an O vacancy with added 2 H near the interface of amorphous Al2O3 on amorphous SiO2, 0.6 Å into the amorphous Al2O3 from interface 1 by hybrid DFT (HSE06) (remark: one site in one model; a lower structure may be missing; the passivant doesn't stay bonded at the defect; includes a wider rearrangement of the stack; an unsure charge correction; its depth differs with its charge; not checked against measurements) => binding energy relative to 2 separated H interstitials 3.6 Å deep in amorphous SiO$_2$ (positive for binding), with the Fermi level at the a-Al$_2$O$_3$ VBM -0.39 eV